Ta₂NbW₅ [P4̄m2, no. 115] was studied in PBEsol, where its bulk modulus B equals 277 GPa. Ti4ZnAlN2 [P-6m2] was studied in PBEsol, where its bulk modulus B equals 160 GPa. ScAlGe [P6̄2m, no. 189] was studied in PET-OMat-S (machine-learned potential), where its bulk modulus B equals 83 GPa. MgBiS₂I [C2/m, no. 12] was studied in HSE06, where its bulk modulus B equals 34 GPa. VPd₅ [Cmmm, no. 65] was studied in PBEsol, where its bulk modulus B equals 210 GPa. AuAgCu [I4mm, no. 107] was studied in EAM (force field), where its bulk modulus B equals 132 GPa. Within HSE06, Y2NiCuC [P4/mmm] is found to have a bulk modulus B of 106 GPa. Rb₂TeO₂F₄ [C2/m, no. 12] was studied in PBEsol, where its bulk modulus B equals 23 GPa. Sn₄S₃Te [C2/m, no. 12] was studied in PET-OMAD-S (machine-learned potential), where its bulk modulus B equals 53 GPa. Within HSE06, MoNi₃Al₂ [P4/mmm, no. 123] is found to have a bulk modulus B of 200 GPa. ZrMo₅ [P4/mmm, no. 123] was studied in PET-OMat-S (machine-learned potential), where its bulk modulus B equals 207 GPa. Within PBEsol, stannite-type Cu₂HgSnTe₄ is found to have a bulk modulus B of 51 GPa. TlAu₂Sb [Pm, no. 6] was studied in PBEsol, where its bulk modulus B equals 83 GPa. Within PBEsol, Cd₄MgTe₅ [R3m, no. 160] is found to have a bulk modulus B of 40 GPa. Within HSE06+D3(BJ), ZrSn₂S₂Se₄ [P3m1, no. 156] is found to have a bulk modulus B of 42 GPa. V₄Cr [I4/m, no. 87] was studied in r2SCAN, where its bulk modulus B equals 207 GPa. Within PET-OMAD-S (machine-learned potential), Tl₂ZrCl₄IBr [Cm, no. 8] is found to have a bulk modulus B of 11 GPa. Within PBEsol, Rb₂HfBr₆ [Fm3̄m, no. 225] is found to have a bulk modulus B of 12 GPa. Within PBEsol, Sr₄TeSe₃ [Pmmm, no. 47] is found to have a bulk modulus B of 42 GPa. Within PBEsol, Sr3MgO [Pm-3m] is found to have a bulk modulus B of 34 GPa. Within SevenNet-0 (machine-learned potential), Ag₂CoSiO₄ [I4̄2m, no. 121] is found to have a bulk modulus B of 105 GPa. Ca₈Pd₃Au [P422, no. 89] was studied in PBEsol, where its bulk modulus B equals 40 GPa. Within PET-MAD-S 1.6 (machine-learned potential), SnZnS₂ [P3̄m1, no. 164] is found to have a bulk modulus B of 72 GPa. CoCuAl [I4mm] was studied in PET-OMat-S (machine-learned potential), where its bulk modulus B equals 152 GPa. Within SevenNet-l3i5 (machine-learned potential), Al₂TeSSe [Cc, no. 9] is found to have a bulk modulus B of 21 GPa. K₃In₂Br₅ [I4/mmm, no. 139] was studied in PBEsol, where its bulk modulus B equals 18 GPa. ZnCd2SeTe2 [P3m1] was studied in LDA, where its bulk modulus B equals 50 GPa. Sr₂RuAgN [P4/mmm, no. 123] was studied in PBEsol, where its bulk modulus B equals 72 GPa. V₅Ni [Cmmm, no. 65] was studied in PBEsol, where its bulk modulus B equals 206 GPa. Within PBEsol, LuGe₂TaO₈ [I4̄, no. 82] is found to have a bulk modulus B of 219 GPa. Ti₃Mo₂ [R3̄m, no. 166] was studied in EAM (force field), where its bulk modulus B equals 145 GPa. Within PBEsol, WRh [Pmma, no. 51] is found to have a bulk modulus B of 321 GPa.